Computed values

We ran PBEsol on TiTa2Mo6 (P-31m) and found that its density of states within about 0.2 eV of the Fermi level is 0.701 states/eV per atom, its shear modulus (Hill average) is 94.45 GPa, its Young's modulus (Hill average) is 250.9 GPa, its elastic constant C11 is 369.8 GPa, its elastic constant C12 is 167.3 GPa and its elastic constant C13 is 198.9 GPa.
When Ga3PtY4 (P1) is calculated with r2SCAN, the lattice constant a is 3.965 Å, the lattice constant b is 4.339 Å and the lattice constant c is 11.29 Å.